{"compound": "a-In-Ga-O (cation ratio In:Ga = 1:2)", "system": "O atom (bonded to 3 Ga at 1.88 to 1.96 Å), defect-free, melt-quenched sample 3", "method": "r²SCAN with semicore states", "remark": "such values missed their lab check; a learned potential made the glass", "¹⁷O quadrupolar coupling constant C_Q [MHz]": 6.35}
{"compound": "amorphous In2O3", "system": "O atom (bonded to 4 In; 3.46 Å from the defect) at an O vacancy (charge +2; the missing O was bonded to 3 In; nearest metals In at 2.1 Å, In at 2.2 Å, In at 2.4 Å, In at 2.8 Å and In at 3.3 Å)", "method": "r2SCAN meta-GGA", "remark": "such values missed their lab check; a learned potential made the glass", "¹⁷O quadrupolar coupling constant C_Q [MHz]": -3.06, "asymmetry parameter of the nuclear quadrupole interaction": 0.23}